DFT results

When the reaction O-H* + Zr(NEtMe)4 → O-Zr(NEtMe)3* + HNEtMe (first ligand exchange) on α-cristobalite SiO2(101) with 4.9 single silanols per nm² (1.63 nm² cell) is calculated with rev-vdW-DF2//r2SCAN+rVV10 (remark: not checked against measurements), the ΔE_rxn from the separated reactants to the separated products, at the most favourable site found is -1.87 eV.
We ran optB88-vdW//r2SCAN+rVV10 on the reaction RuO4 → RuO4* (between the inhibitors) at a full inhibitor layer of butanethiol (bound by BuSH → C4H9S* + ½ H2; 5.7 per nm²) on clean ruthenium (0001) surface (cell footprint 1.57 nm²) (remark: not checked against measurements; its electronic state is in doubt; the inhibitors move aside, over an unknown barrier) and found that its reaction energy to the adsorbed products, relative to the separated reactants is -2.71 eV.
When the reaction GaMe3 → GaMe2* + Me* (GaMe3 = trimethylgallium) on clean molybdenum (110) surface (cell footprint 1.12 nm²) is calculated with RPBE//r2SCAN+rVV10 (remark: not checked against measurements), the reaction energy to the adsorbed products, relative to the separated reactants is -1.20 eV.